When Ba3CoN3 (P63/m) is calculated with HSE, the calculated minimum direct band gap is 0.39 eV. When BaSrO2 (Fd-3m) is calculated with HSE, the calculated minimum direct band gap is 3.84 eV. We ran HSE on Ag2Be6GaAlO10 (P-3m1) and found that its calculated minimum direct band gap is 4.04 eV. We ran HSE on In2TeSe2 (I41md) and found that its calculated minimum direct band gap is 2.20 eV. When Ba3NiC6 (P63/m) is calculated with HSE, the calculated minimum direct band gap is 1.30 eV. When B3AsSe2 (R3m) is calculated with HSE, the calculated minimum direct band gap is 2.95 eV. We ran HSE on Si8C8H3 (P63) and found that its calculated minimum direct band gap is 3.72 eV. When B2O3 (Pbca) is calculated with HSE, the calculated minimum direct band gap is 10.52 eV.